Formula, Space group, Case, Functional, Remark, Result, measured
rutile GeO2, P42/mnm, "(100) surface, 8.9 Å film", PET-OMat-S (machine-learned potential), -, surface formation energy 0.83 J m⁻², -
monoclinic ordered Cd0.8Zn0.2Se0.8S0.2, No. 8, -, Stillinger-Weber (force field), -, bulk elastic modulus 59 GPa, -
Nb8CN5, C222, -, PW91, -, N(E) within ~0.4 eV of E_F 0.420 states/eV per atom, -
monoclinic MgSiO3 (magnesium metasilicate), No. 12, -, PBE+D3(BJ), doubtful: it includes the strain energy of another functional's geometry, E_f -2.85 eV/atom, "MgSiO3 (phase not stated): formation enthalpy -370.2 kcal/mol, or -3.211 eV/atom (298 K)"
orthorhombic TiO2 (titanium dioxide), No. 62, "(010) surface plane, film 5.6 angstroms in thickness", DFT (PBEsol), -, electron affinity (EA) 4.37 eV, TiO2 (phase not stated): electron affinity 4 eV
tetragonal SrNi2As2 (strontium nickel arsenide), No. 139, "(101) surface plane, film 7.6 angstroms in thickness", RPBE, -, N(E) within ~0.2 eV of E_F 0.596 states/eV per atom, -
trigonal SnW2MoS8 (tin tungsten molybdenum sulfide), No. 156, -, PBE+D3(BJ), -, N(E) within ~0.4 eV of E_F 0.079 states/eV per atom, -
monoclinic ordered Ga0.5Al0.5Sb0.5As0.5, No. 8, -, PW91, doubtful: it includes the strain energy of another functional's geometry, E_f -0.30 eV/atom, -
cubic intermetallic CaCd3, No. 221, -, DFT (PBEsol), -, volume 23.6 Å^3/atom, -
HfSnO4, Cmmm, "(100) surface, 16.9 Å film", DFT (r2SCAN), -, average nearest-neighbor distance 2.033 angstrom; separation of the film's two opposite outermost atomic planes 16.18 angstrom; minimum atomic pair distance r_min 1.955 angstrom, -
Pt4Ni3, Cm, "Ag substituting for Ni (site 2 of 3), 16.7% Ag", DFT (PBEsol), -, a-axis length 11.63 angstrom; cell parameter along the b axis 2.707 angstrom; length of lattice vector c 6.531 angstrom; ⟨d⟩ from the doped site to its 12 NNs 2.707 angstrom; relative variation of the volume per atom 3.060 %, -
orthorhombic Ta2NbGe6 (tantalum niobium germanide), No. 21, -, revPBE, -, N(E) within ~0.4 eV of E_F 0.336 states/eV per atom, -
hexagonal intermetallic Mn3Ir (0001) surface, No. 194, film 6.1 angstroms in thickness, DFT (PBE), doubtful, surface formation energy 2.82 J m⁻², -
rhombohedral Y3ScO6 (yttrium scandium oxide), No. 146, "hafnium incorporated on the yttrium sublattice (site 3 of 3), 1 of 9 replaced", DFT-LDA, doubtful, total magnetization of the cell 0.012 μ_B; highest spin magnetic moment among all atomic sites 0.001 μ_B, -
rhombohedral ordered Mg0.5Zn0.5O, No. 166, "aluminum incorporated on the zinc sublattice, 1 of 8 replaced", r2SCAN+D4+SOC, doubtful: it includes the strain energy of another functional's geometry, substitution energy E_sub -1.14 eV, -
B2 nickel monoaluminide, -, "neutral nickel vacancy, 32-atom simulation cell, Ni-rich chemical potentials", DFT (r2SCAN), -, formation energy E_f 1.17 eV, -
Cs2AgBiBr6, Fm-3m, -, HSE06@PBE, -, calculated VBM–CBM gap 2.05 eV, "band gap 2.1 eV (double perovskite, single crystal, indirect)"
alpha-cristobalite SiO2, P41212, -, DFT-LDA, -, a-axis length 4.921 angstrom; length of lattice vector c 6.819 angstrom, "a = 4.971, c = 6.918 Å (tetragonal)"
rhombohedral ordered Hg0.8Zn0.2S (11-20) surface, No. 160, film 4.2 angstroms in thickness, DFT (PBE), -, average nearest-neighbor distance 2.431 angstrom; separation of the film's two opposite outermost atomic planes 2.535 angstrom; minimum atomic pair distance r_min 2.267 angstrom, -
orthorhombic barium hydride (100) surface, -, film 13.3 angstroms in thickness, vdW-DF-cx, -, electron affinity (EA) 1.61 eV, -
rhombohedral ordered In0.5Ga0.5AlO3, No. 146, -, DFT-LDA, doubtful: it includes the strain energy of another functional's geometry, E_f -2.64 eV/atom, -
monoclinic gallium(III) selenide (010) surface, -, film 5.8 angstroms in thickness, HSE06@PBE, -, calculated E_g^dir 2.542 eV, "bulk Ga2Se3 (β, Cc): band gap 1.98 eV (300 K, electrical)"
HfZrCN, R3m, "(11-20) surface, 9.7 Å film", DFT (r2SCAN), doubtful: it includes the strain energy of another functional's geometry, surface formation energy 3.35 J m⁻², -
tetragonal In2GaAs3 (indium gallium arsenide), No. 119, -, DFT (PBEsol), -, volume 26.3 Å^3/atom, -